Computed values

SiO2 on Si0.75Ge0.25(110) strained to Si, Si dangling bond (backed by three Si, a centre of the Pb family) with added F near the interface, 1.0 Å into the Si0.75Ge0.25 from interface 1
functional: HSE06
remark: one site in one model; shallow levels aren't counted; a lower structure may be missing
charge state stable throughout the band gap of Si0.75Ge0.25: 0.00 e